YAu2Zn4 [P42/mnm] | DFT-r2SCAN | C11: 105 GPa | C12: 98.2 GPa | C13: 92.6 GPa | C33: 161 GPa | C44: 28.4 GPa | C66: 22.9 GPa
cubic Zn₃CoSr [Pm3̄m] | DFT-r2SCAN | C11: 164 GPa | C12: 15.2 GPa | C44: 13.0 GPa
tetragonal NbHf₂Sb [P4/mmm] | DFT-r2SCAN | C11: 212 GPa | C12: 108 GPa | C13: 78.5 GPa | C33: 255 GPa | C44: 74.1 GPa | C66: 87.3 GPa
rhombohedral HfZnF₆ [R3̄] | DFT-r2SCAN | C11: 39.3 GPa | C12: -20.7 GPa | C13: 14.0 GPa | C33: 70.6 GPa | C44: 35.3 GPa | C14: -16.4 GPa